DFT results

C9H12BNO4 (space group P2_1)
functional: r²SCAN+rVV10
energy separation ΔE to the next valence band: 0.11 eV

CrAmO3 (space group Pnma)
functional: r²SCAN+U
depth of the other spin channel's band edge below the valence band maximum: 1.13 eV
opposite-spin CBM relative to the overall CBM: 1.52 eV